Simulation summary

formula	space group	theory	ΘD (elastic) [K]
SnSi2GeSe8	C2	DFT-HSE06	185.6
monoclinic Y3ScAl2N6	C2/m, No. 12	DFT-HSE06	655.5